Computed values

- ThY2GeSi4 [#38]: HSE06 hybrid DFT ΔHf -0.70 eV/atom
- BeNi3B [#204]: r2SCAN meta-GGA ΔHf -0.07 eV/atom